DFT results

compound & symmetry & theory & DOS near EF (about ±0.2 eV) [states/eV per atom] \\
\hline
HfTaGa & P4/nmm, #129 & r²SCAN+rVV10 & 0.691 \\